Computed values

Ti₃Zn₂Ga (P4/mmm) / PET-OMat-S (machine-learned potential) / second-order elastic constant C44 94.29 GPa / ν_VRH 0.317
Ta2Nb2Co4Si3Ge (I-42m) / GGA-PBEsol / transverse wave speed cT in a polycrystalline solid 3.589 km s⁻¹ / Debye temperature from elastic constants 486.8 K